With DD-RSH-CAM, we obtain for Ir replacing Si (Ir_Si) in 4H-carborundum (P63mc) (at the 2b Wyckoff position with 4 C nearest neighbours, average distance 1.89 Å) a distance from the Ir atom to its nearest neighbour, C (charge -2) of 2.06 Å and a displacement of the Ir atom from the lattice site (charge -2) of 0.01 Å.